1. CaF2-type cobalt disilicide, Ag_Co, 1 out of 8: DFT (PBE) lattice constant a 5.440 Å, mean distance from the doped site to its 8 nearest neighbours 2.531 Å, change in volume per atom 3.896 %